Calculated properties

When HfCl4 adsorbed on a full inhibitor layer of (dimethylamino)dimethyl(3,3,3-trifluoropropyl)silane (bound by SiMe2(C2H4CF3)(NMe2) + H* → SiC5H10F3* + C2H7N; 2.1 per nm²) on amorphous SiO2 with 4.1 OH per nm² (1.45 nm² cell) is calculated with ωB97M-V//r²SCAN+rVV10 (remark: not checked against measurements; one patch of a glass that a learned potential made; the slab has a lower form), the molecular adsorption energy (negative if bound) is -0.82 eV.
We ran rev-vdW-DF2//r²SCAN+rVV10 on the reaction Ru(acac)2(CO)2 → Ru(acac)2(CO)* + CO* (Ru(acac)2(CO)2 = bis(acetylacetonato)dicarbonylruthenium) at a full inhibitor layer of bis(dimethylamino)dimethylsilane (bound by SiMe2(NMe2)2 → SiC6H17N2* + ½ H2; 1.9 per nm²) on bare Ru(0001) surface (1.57 nm² periodic slab model) (remark: not checked against measurements; the inhibitors move aside, over an unknown barrier) and found that its reaction energy (from the separated reactants to the adsorbed products) is -0.12 eV.
When the reaction O-H* + Hf(OiPr)4 → O-Hf(OiPr)3* + iPrOH (Hf(OiPr)4 = tetraisopropoxohafnium) on amorphous HfO2 with 6.7 OH per nm² (2.39 nm² cell, gas at 10 Pa) is calculated with transition-state theory on ωB97M-V//r²SCAN+rVV10 (remark: r2SCAN+rVV10 missed its lab check on sticking probabilities; one patch of a glass that a learned potential made), the Arrhenius activation energy of the reaction from the adsorbed state (250 °C) is 0.81 eV, the log10 of the rate constant of the reaction from the adsorbed state in s⁻¹ (250 °C) is 5.0, the log10 of the reverse rate constant in s⁻¹ (250 °C) is 12.0 and the log10 of the reaction probability per collision (250 °C) is 0.0.
When H2 adsorbed on a full inhibitor layer of HCOOH (bound by HCOOH → CHO2* + ½ H2; 5.6 per nm²) on clean (100)-oriented TiN surface (1.78 nm² slab cell, gas phase at 10 Pa) is calculated with transition-state theory on r²SCAN+rVV10 (remark: this method missed its lab check on layers' densities and losses), the log10 of the equilibrium fractional coverage by the intact molecule, ignoring reactions (250 °C) is -7.7.
When (1-ethyl-1,4-cyclohexadiene)(ethylbenzene)ruthenium adsorbed on a full inhibitor layer of aniline (bound by aniline → C6H6N* + ½ H2; 5.4 per nm²) on bare Cu(111) surface (1.48 nm² periodic slab model) is calculated with transition-state theory on r²SCAN+rVV10 (remark: not checked against measurements; with estimated vibrations), the log10 of the rate constant of molecular desorption in s⁻¹ (150 °C) is 12.3.
When the reaction HfCl4 → HfCl3* + Cl* at a full inhibitor layer of (tert-butyl)(dimethylamino)dimethylsilane (bound by SiMe2(tBu)(NMe2) → SiC8H20N* + ½ H2; 2.0 per nm²), less one molecule per cell, on bare W(110) surface (1.48 nm² slab cell, gas phase at 10 Pa) is calculated with transition-state theory on optB88-vdW//r²SCAN+rVV10 (remark: not checked against measurements; the product can fall back, so it assumes a further step that takes 1 s; with estimated vibrations), the log10 of the net rate per site in s⁻¹, ignoring competing reactions (150 °C) is -5.8, the log10 of the net rate per site in s⁻¹, ignoring competing reactions (250 °C) is -4.6 and the log10 of the net rate per site in s⁻¹, ignoring competing reactions (350 °C) is -3.8.